Calculated properties

When Er-doped polar orthorhombic ZrO₂ (Pca2₁) with Er on 6.25% of cation sites and charge-compensating vacancies on 1.56% of O sites ((001) film at +2% biaxial strain, one quasi-random Zr30Er2O63 cell, uniform polarization reversal with oxygen crossing the cation planes, through Pbcm) is calculated with DFT (r2SCAN) (remark: not checked against measurements), the switching barrier is 157.9 meV per formula unit, the energy of the reversed state relative to the start, with the dopants left in place is 3.0 meV per formula unit and the spontaneous polarization (half the charge switched along c) is 71.3 μC/cm².
We ran harmonic transition-state theory on optB88-vdW//rev-vdW-DF2 on the reaction Ni(EtCp)* + H* → Ni* + EtCpH* on Al-terminated Ni2Al3(10-11) (EtCpH: 1-ethylcyclopentadiene) (remark: the same calculation in rev-vdW-DF2 missed its lab check on barriers; the surface itself rearranges; the saddle is only one stage's, and another may be higher; a lower minimum than the products' lies just after the saddle; DFT didn't follow the whole path) and found that its log10 of the backward rate constant in s⁻¹ (300 °C, per site at unit coverages) is -2.8.
When a single Nb adatom on Rh(100) is calculated with r2SCAN+rVV10 (remark: the adatom is metastable, as it's lower once it enters or rearranges the surface; the program warned about an electronic state), the energy change on exchange with a surface atom is -0.395 eV.
When Au solute atom at the Σ3 (112) symmetric tilt grain boundary about [11̄0] in fcc Cu (substituting for Cu 3.2 Å from the boundary plane, one solute atom per 0.63 nm²) is calculated with DFT (r2SCAN) (remark: this method missed its lab check), the segregation energy from a substitutional site in bulk Cu (negative if bound) is -0.20 eV.
We ran hybrid DFT (HSE06) on Ru on the Mg site (Ru(Mg)) in MgAl₂O₄ spinel and found that its zero phonon line (electron capture at charge +1) is 3.91 eV, its relaxation energy (electron capture at charge +1) is 1.01 eV, its mean phonon energy (electron capture at charge +1) is 94 meV, its lower bound on the Huang Rhys factor (electron capture at charge +1) is 10.8, its classical barrier to nonradiative capture (electron capture at charge +1) is 2.07 eV and its emission peak if radiative (electron capture at charge +1) is 2.89 eV.
We ran HSE06-D3(BJ)//r2SCAN+rVV10 on the reaction O-H* + SnMe4 → O-SnMe3* + CH4 (first ligand exchange) on hydroxylated α-Al2O3(0001), with 15.3 bridging OH per nm² (1.37 nm² cell) (remark: r2SCAN+rVV10 missed its lab check on barriers) and found that its activation barrier (from the adsorbed state) is 1.89 eV, its transition-state energy (relative to the separated reactants) is 1.27 eV, its reverse barrier (from the adsorbed products) is 2.50 eV and its overall barrier (largest rise from any state to a later one, desorption included) is 1.89 eV.
We ran RPBE on r2SCAN geometries on the recoil ejection of SiO from the surface of bare β-Si₃N₄(101̄0) after 2 N → 3 O substitution at 6.0 nm⁻² (kick along the outward normal to the group SiO as a whole with ligands that it shared with its neighbours, which has 3 Si-O and 1 O-Si bonds to the surface and whose Si lies 2.42 Å below the highest atom, 1.32 nm² cell at 0 K) (remark: not checked against measurements) and found that its frozen-atom removal energy (to take neutral SiO far away with every atom frozen) is 14.81 eV.
We ran r2SCAN+rVV10 on initially bare MgO(100), after replacing 5.7 O per nm² by 2 Cl each (1.41 nm² cell) (remark: a rebuilt layer, which a real surface needn't reach; from a provisional projection) and found that its mean ICOHP of the intact back bonds to O before the modification (lifted surface Mg bonded to 5 Cl of the added atoms) is -1.41 eV and its mean ICOHP of the intact back bonds to O after the modification (lifted surface Mg bonded to 5 Cl of the added atoms) is -1.16 eV.
When an O atom (in C7H12NOZr; bonded to H and Zr; accepting an H bond from O) of the adsorbed product of the step O-Zr(C5H5)(NMe2)2* + H2O → O-Zr(C5H5)(NMe2)(OH)* + HNMe2 (earlier: ZrCp(NMe2)3 binds at O-H and loses NMe2 as HNMe2) on amorphous Ta₂O₅ bearing 4.7 OH groups per square nanometer (coverage 0.79 per nm²) is calculated with r2SCAN ΔSCF on r2SCAN+rVV10 geometries (remark: not checked against measurements; one small patch, and a learned potential made the glass; the surface is metastable, as it has a lower form; the product may have lower forms), the core-level O 1s binding-energy shift (relative to O bonded to 2 H in gaseous H2O) is -3.40 eV, the initial-state part of the O 1s shift (relative to O bonded to 2 H in gaseous H2O) is -0.31 eV and the final-state (screening) part of the O 1s shift (relative to O bonded to 2 H in gaseous H2O) is -3.09 eV.
When Y-doped polar orthorhombic HfO₂ (Pca2₁) with Y on 6.25% of cation sites and charge-compensating vacancies on 1.56% of O sites ((001) film at +2% biaxial strain, one quasi-random Hf30Y2O63 cell, lowest unconstrained path found for polarization reversal in 32 formula units) is calculated with r2SCAN+rVV10 (remark: not checked against measurements; the path passes a structure below both polar states; the saddle is unconfirmed; its saddle is one of uniform reversal), the switching barrier is 9.5 meV per formula unit.
When the reaction AlCH3(g) + NH2* → NH(AlH(CH3))* (insertion in a surface bond) at a surface In atom on InN(0001) with co-adsorbed H on surrounding sites (H on three top atoms in four, a neighbouring In bears H, 1.30 nm² cell) is calculated with transition-state theory on r2SCAN+rVV10 (remark: not checked against measurements; its electronic state is in doubt; the path was followed in a higher electronic state; the surface has already gained unpaired spins; the surface rearranged as it relaxed), the log10 of the rate constant of crossing the barrier in s⁻¹ (from the adsorbed state, 400 °C) is 3.6, the log10 of the rate constant of crossing the barrier in s⁻¹ (from the adsorbed state, 550 °C) is 5.4 and the log10 of the rate constant of crossing the barrier in s⁻¹ (from the adsorbed state, 700 °C) is 6.7.
When the reaction Al(OCH3)2* + F* + Si(CH3)3(OCH3)(g) → Al(OCH3)3* + SiF(CH3)3(g) at a top Al atom (originally bonded to 3 N and 3 F) on AlN(0001) with 3 F per 4 outermost Al atoms (1.33 nm² cell) is calculated with r2SCAN+rVV10 (remark: not checked against measurements; a state may be metastable; the polar slab has an unscreened field), the reaction energy of the ligand's uptake is -0.45 eV.
We ran r2SCAN+rVV10 on the reaction Si-H* + Al(NMe2)3 → Si-Al(NMe2)2* + HNMe2 (ligand exchange on a hydrogen-ended surface) on dimerized silicon (100)-(2×1) with one Si–H bond per dimer atom (1.18 nm² cell) (remark: its k-points omit Γ, so the gap may be too wide) and found that its highest occupied level of the slab (before the step, relative to vacuum) is -5.26 eV, its lowest unoccupied level of the slab (before the step, relative to vacuum) is -3.56 eV and its highest occupied level of the slab (after the step, with any gaseous product gone, relative to vacuum) is -4.89 eV.
When Al on the Hf site paired with H at an interstitial site (Al(Hf)–Hᵢ) in polar orthorhombic HfO₂ (No. 29) (charge -1, spin 1/2, about C1 symmetry, nucleus: O with 4 Hf at 2.10 to 2.27 Å, 2.27 Å from the atom with the most spin) is calculated with PBEsol on HSE06 geometries (remark: this charge is never the stable one; the electron may be partly the host's own; the sign means little, as η is near 1), the quadrupole coupling eQVzz/h of ¹⁷O is 1.00 MHz.
When the reactant complex of the gas-phase abstraction Ni(tmeda)Cl2 + OH → Ni(CH3N(CH2)CH2CH2N(CH3)CH3)Cl2 + H2O (doublet; tmeda: tetramethylethylenediamine) is calculated with PW6B95-D3(BJ)//ωB97X-D3(BJ) (remark: not checked against measurements; spin-contaminated), the enthalpy at 298 K relative to the separated reactants is -108.0 kJ/mol.
When a Ga atom (bonded to 4 O; 3.66 Å from the defect) at an O vacancy holding one H (charge -1; as H on metal; the missing O was bonded to 1 In and 2 Ga; nearest metals Ga at 1.7 Å, Ga at 1.9 Å, In at 2.2 Å, In at 3.2 Å and Ga at 3.5 Å) in amorphous In-Ga oxide (In:Ga = 1:2) is calculated with LAK on r2SCAN geometries (remark: such values missed their lab check; a learned potential made the glass; the structure isn't a minimum in HSE06; metals trap two of the electrons, and in HSE06 such forms are almost never as stable as charge +1), the quadrupole coupling C_Q of ⁷¹Ga is -9.8 MHz.
We ran rev-vdW-DF2 on the band of the C-H stretch of CH3 bonded to N (the higher in wavenumber of 2 such; one mode per cell) at the reacting site after the step SiMe3(NMe2) → SiMe3* + NMe2* on bare monoclinic ZrO2(-111) (1.3 nm² cell) (remark: not checked against measurements; the product may have lower forms) and found that its infrared intensity (per cell, field normal to the surface) is 17 km/mol.
We ran HSE06 on r2SCAN geometries on an O atom (bonded to 2 Ga and 1 Zn; 2.83 Å from the defect) at interstitial H (charge -1; as H on metal; nearest metals Ga at 1.6 Å, Ga at 2.5 Å, Ga at 2.9 Å, Ga at 3.0 Å and Ga at 3.2 Å) in a-GaZnO (Ga:Zn = 2:1) (remark: such values missed their lab check; a learned potential made the glass; usually not the lowest form at this charge) and found that its quadrupole coupling C_Q of ¹⁷O is 6.23 MHz.
When F on N's site next to Zn on Ga's site in wurtzite GaN (P63mc) (charge 0, spin 1/2, about C1 symmetry, nucleus: N with 4 Ga at 1.94 to 1.96 Å, 1.96 Å from the atom with the most spin, the lower in isotropic coupling's size of 2 such) is calculated with hybrid DFT (HSE06) (remark: this charge is never the stable one), the principal ¹⁴N hyperfine value (smallest in size) is 23.5 MHz, the principal ¹⁴N hyperfine value (middle in size) is 23.5 MHz, the principal ¹⁴N hyperfine value (largest in size) is 31.3 MHz and the core-polarization part of the isotropic ¹⁴N hyperfine coupling is -2.09 MHz.
We ran hybrid DFT (HSE06) on Sc on Si's site next to a vacancy of C in 4H-SiC (P63mc) (4H polytype, charge -2, spin 1/2, on the hexagonal site of C and the quasi-cubic site of Si, about Cs symmetry) and found that its net spin on all the C atoms is 0.24 electrons, its net spin on all the Sc atoms is 0.22 electrons and its net spin on all the Si atoms is 0.54 electrons.
We ran DFT-PBEsol on an extra H atom at an interstitial site in a stack of monoclinic HfO₂(001) between TiN(111) electrodes (2.8 Å inside the electrode from interface 1, 6.3×10¹³ per cm²) (remark: one site in one model) and found that its Bader charge of the H atom is -0.35 e.
When Pd on the Ti site (Pd(Ti)) in rutile (TiO₂) (charge +2, spin 1, about Cs symmetry, nucleus: O with 3 Ti at 1.91 to 2.10 Å, 2.7 Å from the atom with the most spin) is calculated with hybrid DFT (HSE06) (remark: a lower, rearranged state exists), the isotropic ¹⁷O hyperfine coupling a is -6.54 MHz, the axial ¹⁷O hyperfine coupling b (A∥ = a + 2b) is 3.06 MHz, the quadrupole coupling eQVzz/h of ¹⁷O is -1.91 MHz, the field-gradient asymmetry η is 0.87, the net spin on the atom (in its Voronoi cell) is 0.066 electrons and the net s spin on the atom (in its PAW sphere) is 0.002 electrons.
We ran optB88-vdW//rev-vdW-DF2 on the dissociation of adsorbed CHNH into adsorbed CNH and H on the Al/Ru-terminated RuAl(110) surface (remark: the same calculation in rev-vdW-DF2 missed its lab check) and found that its activation barrier from the adsorbed reactant is 0.83 eV.
When a near-interfacial O-DB (backed by 2 Al, H added) in the amorphous Al₂O₃/1L-WSe₂ stack (1.3 Å into the amorphous Al2O3 from interface 1) is calculated with r2SCAN+rVV10 (remark: one site in one model; a lower structure may be missing; not checked against measurements), the binding energy (positive if bound) relative to interstitial H 4.8 Å into the amorphous Al2O3 (Fermi level at the VBM of monolayer WSe2) is 1.06 eV, the binding energy (positive if bound) relative to interstitial H 4.8 Å into the amorphous Al2O3 (Fermi level at mid-gap of monolayer WSe2) is 1.06 eV and the binding energy (positive if bound) relative to interstitial H 4.8 Å into the amorphous Al2O3 (Fermi level at the CBM of monolayer WSe2) is 0.82 eV.
We ran harmonic transition-state theory on RPBE//rev-vdW-DF2 on H transfer to the surface (SiH₂Cl₂* → SiHCl₂* + H*) on the Si-terminated Mo₃Si(110) slab with a preadsorbed I layer of 5.9 atoms nm⁻² (1.35 nm² cell) (remark: an adsorbed state may be short-lived) and found that its log10 of the backward rate constant in s⁻¹ (300 °C, per site at unit coverages) is 13.1.
We ran r2SCAN with HSE06 band edges on Pb on the Ta site (Pb(Ta)) in LiNbO3-type LiTaO₃ (remark: spin-orbit coupling matters here, and is left out; a charge may not be stable; the host's gap is unsure; this method missed its lab check) and found that its transition level above valence band (-1/-3) is 3.78 eV and its transition level below conduction band (-1/-3) is 1.66 eV.
When the gas-phase ligand exchange AlF3 + SiH(CH3)3 → AlHF2 + SiF(CH3)3 is calculated with ωB97X-D3(BJ), the Al-H distance (new bond in the first product) is 1.56 Å, the Al-H Mayer bond order (new bond in the first product) is 0.97, the Hirshfeld charge on the Al in the first product is 0.72 e, the Si-F distance (new bond in the second product) is 1.62 Å, the Si-F Mayer bond order (new bond in the second product) is 1.07 and the Hirshfeld charge on the Si in the second product is 0.45 e.
We ran DD-PBE0 on HSE06 geometries on Cu on Zn's site next to a vacancy of O in wurtzite ZnO (P63mc) (charge 0, spin 1/2, about Cs symmetry, nucleus: O with 1 Cu at 1.95 Å and 3 Zn at 1.97 to 2.00 Å, 1.95 Å from the atom with the most spin, mean of 2 alike) (remark: this charge is never the stable one) and found that its isotropic ¹⁷O hyperfine coupling a is -13.8 MHz, its axial ¹⁷O hyperfine coupling b (A∥ = a + 2b) is -9.71 MHz, its quadrupole coupling eQVzz/h of ¹⁷O is -1.04 MHz and its net spin on the atom (in its Voronoi cell) is 0.052 electrons.
When a substitutional Be dopant paired with a substitutional Be dopant (Be(C)–Be(C)) in C (No. 227) (charge 0, spin 1, about C3v symmetry, nucleus: C with 4 C at 1.54 Å, 2.45 Å from the atom with the most spin, mean of 6 alike) is calculated with hybrid DFT (HSE06), the isotropic ¹³C hyperfine coupling a is 6.87 MHz, the axial ¹³C hyperfine coupling b (A∥ = a + 2b) is 2.08 MHz, the net spin on the atom (in its Voronoi cell) is 0.028 electrons, the net s spin on the atom (in its PAW sphere) is 0.003 electrons and the net p spin on the atom (in its PAW sphere) is 0.020 electrons.
We ran RPBE//rev-vdW-DF2 on SiH₃N(CH₃)₂* → N(CH₃)₂* + SiH₃* on I-precovered, Si-terminated TaSi₂(101̄2) (6.5 I/nm²) (1.53 nm² cell) (remark: the surface itself rearranges; the layer rearranges into a higher form than its reference, and a lower one may exist; the search may have missed a lower arrangement of the layer) and found that its energy of the transition state relative to the gas-phase reactant is 4.39 eV.
We ran DFT (r2SCAN) on C on the O site (C(O)) in A-La₂O₃ (net spin 2 μB at charge 0 and 1 μB at charge -1) (remark: such values missed their lab check) and found that its relaxation energy (charge 0, from the geometry of charge -1) is 0.69 eV, its Huang Rhys factor (charge 0, from the geometry of charge -1) is 21, its effective phonon energy (charge 0, along the 0/-1 configuration coordinate) is 24 meV, its relaxation energy (charge -1, from the geometry of charge 0) is 0.70 eV, its Huang Rhys factor (charge -1, from the geometry of charge 0) is 21 and its effective phonon energy (charge -1, along the 0/-1 configuration coordinate) is 25 meV.
We ran r2SCAN+rVV10 on the reaction SiH2(NEt2)2 → SiH2(NEt2)* + NEt2* (dissociative adsorption) on bare α-quartz SiO2(0001), closed by siloxane bridges (1.44 nm² cell) (remark: another bond may react more easily; may be largely strain; one edge is a state of the slab's back) and found that its computed gap of the thin slab with its surface states (with the products adsorbed) is 3.62 eV.